crystal & space group & system & functional & surface energy [J/m²] \\
\hline
ZnScGaO₄ & P4₃22 & (111)-oriented surface & r2SCAN+rVV10 & 1.7 \\
NiAs-type palladium monoantimonide & - & (112̄0)-oriented surface & r2SCAN meta-GGA & 0.8 \\
Na3WN3 & Cc & (010) surface & r2SCAN meta-GGA & 0.7 \\
LiTlPbO₄ & Imma & (110)-oriented surface & r2SCAN meta-GGA & 0.7 \\
NiAs-type TiSb & P63/mmc & (20-23) surface & r2SCAN+rVV10 & 1.3 \\
V4C3 & Cmmm & (201) surface & r2SCAN meta-GGA & 1.8 \\
Pb2Sb2O7 & Ima2 & (100) surface & r2SCAN meta-GGA & 1.0 \\
Re₃Fe₁₃ & Amm2 & (111)-oriented surface & r2SCAN meta-GGA & 2.7 \\